First-principles data

## tetragonal CsSrSb (space group P4/nmm, #129)
PBE results
ΔH_f: -0.81 eV atom⁻¹

## tetragonal ScNi₄Zn₃ (space group P4/mmm, #123)
PBE results
ΔH_f: -0.32 eV atom⁻¹